Formula	Symmetry	System	Functional	Formation energy [eV]
rhombohedral Cd6HgS3Te4	R3m, #160	S(Te)⁰ (site 3 of 4), 42-atom cell, from the pure elements	PET-MAD-S 1.6 (machine-learned potential)	-0.44